DFT results

| crystal | space group | case | functional | remark | surface energy per unit area [J/m2] |
|---|---|---|---|---|---|
| (100) Ti₃MoGa₂ surface | Cmmm | 8.5 Å film | GGA-PBEsol | - | 2.29 |
| (100) CsTl₂NbTe₄ surface | I4̄2m | 12.3 Å film | r²SCAN | - | 0.16 |
| (100) rubidium silver bismuth chloride surface | I4/m | 14.6 Å film | r2SCAN+D3(BJ)-ATM | - | 0.28 |
| (110) Ti₄MoNi surface | P4/mmm | 6.6 Å film | r²SCAN | - | 1.96 |
| (112̄0) InAl₄N₂P₃ surface | R3m | 7.3 Å film | r²SCAN | - | 0.73 |
| (001) NaAlSe₂ surface | C2/m | 11.3 Å film | GGA-PBEsol | - | 0.48 |
| (110) VPtGa surface | I4mm | 5.9 Å film | HSE06 | doubtful: it includes the strain energy of another functional's geometry | 1.86 |
| (010) TaIr₂ surface | Cmmm | 12.0 Å film | r²SCAN | - | 3.25 |
| (010) Sr₂Sc₂O₅ surface | C2/m | 8.2 Å film | SevenNet-l3i5+D3(BJ) (machine-learned potential) | - | 1.20 |
| (001) TiNb₂ surface | I4/mmm | 9.6 Å film | r2SCAN+SOC | - | 2.48 |
| (112̄0) BaSrAg₂Zn₂ surface | P3̄m1 | 4.6 Å film | r²SCAN | - | 0.69 |
| GdAl2Si2 | P-3m1 | (11-20) surface, 4.2 Å film | SevenNet-l3i5 (machine-learned potential) | - | 1.05 |
| FePd2Ni5 | I4/mmm | (100) surface, 5.5 Å film | HSE12s | doubtful: it includes the strain energy of another functional's geometry | 0.92 |
| (110) Y₃Ru₂Zn surface | P4/mmm | 9.6 Å film | BEEF-vdW | doubtful: it includes the strain energy of another functional's geometry | 1.38 |
| Ru2IrSi3 | P4/mmm | (101) surface, 5.6 Å film | HSEsol | doubtful: it includes the strain energy of another functional's geometry | 2.17 |
| (110) Ni₂AgAl₃ surface | P4/mmm | 6.1 Å film | GGA-PBEsol | - | 1.51 |
| (010) Ba₇Sb₄O surface | C2/m | 8.5 Å film | SevenNet-l3i5 (machine-learned potential) | - | 0.25 |
| (110) WRu₃CoSi₅ surface | P4mm | 8.2 Å film | SG4 | doubtful: it includes the strain energy of another functional's geometry | 1.83 |
| Ag5Al4 | I4/mmm | (110) surface, 12.3 Å film | vdW-DF-cx | doubtful: it includes the strain energy of another functional's geometry | 1.27 |
| (100) NiCu₂Al surface | I4/mmm | 3.5 Å film | AM05 | doubtful: it includes the strain energy of another functional's geometry | 2.34 |
| (010) Ba₂Au₆AgZn surface | C2/m | 13.8 Å film | HSE12s | doubtful: it includes the strain energy of another functional's geometry | 0.56 |
| (010) LiSbS surface | P2₁/m | 10.9 Å film | PET-MAD-S 1.6 (machine-learned potential) | doubtful: the cells may differ in a second way, such as a distortion that only some of them made, so their differences needn't come from the stated change | 0.45 |
| Cd2HgSe2Te | Cm | (010) surface, 6.6 Å film | r²SCAN | - | 0.29 |
| (100) KLiZnTe₂ surface | I4̄m2 | 8.7 Å film | GGA-PBEsol | - | 0.34 |